Calculated properties

According to a test of r2SCAN+U's magnetic order (no splitting calculated), BeCuO₂ (Pna2₁, No. 33) (remark: not an altermagnet) has an average altermagnetic spin splitting (HSE06) of 0.000 eV.